LiAuGe2Cl6(2 1 0) surface in Pa-3
functional: r2SCAN
surface energy γ: 0.14 J m-2

LaMg2Bi2 in P-3m1, (0001) surface
functional: r2SCAN+rVV10
surface energy γ: 0.61 J m-2

Pt2Si(1 1 2) surface in I4/mmm
functional: r2SCAN
surface energy γ: 1.52 J m-2

NaCa2Y2AsS4 in C2/m, (31-2) surface
functional: r2SCAN+rVV10
surface energy γ: 0.65 J m-2

MgGa2SiAs4(1 1 0) surface in I-42m
functional: r2SCAN+rVV10
surface energy γ: 0.84 J m-2

Sr2AgHg2V3O12(1 0 1) surface in I41/acd
functional: r2SCAN
surface energy γ: 0.70 J m-2

chalcopyrite MgSnP2(0 0 1) surface
functional: r2SCAN+rVV10
surface energy γ: 0.98 J m-2

ordered Nb3Sn0.25Ge0.75(1 -1 0) surface in P-1
functional: r2SCAN
surface energy γ: 1.68 J m-2

LiGe(1 1 0) surface in P4/mmm
functional: r2SCAN
surface energy γ: 0.56 J m-2

ordered Mg0.5Cd0.5S(10-14) surface in R3m
functional: r2SCAN+rVV10
surface energy γ: 0.78 J m-2

ScTi2Ru3 in P4/mmm, (110) surface
functional: r2SCAN
surface energy γ: 2.56 J m-2

CsZnInAs2 in C2/m, (310) surface
functional: r2SCAN+rVV10
surface energy γ: 0.44 J m-2

Zr3Os4Al(12-38) surface in R-3m
functional: r2SCAN
surface energy γ: 2.77 J m-2

K3Zn7InSn6Sb10 in R3c, (0001) surface
functional: r2SCAN
surface energy γ: 0.39 J m-2

Ag3Au3In in Ama2, (011) surface
functional: r2SCAN
surface energy γ: 0.81 J m-2

CsAu2(1 1 4) surface in Immm
functional: r2SCAN+rVV10
surface energy γ: 0.50 J m-2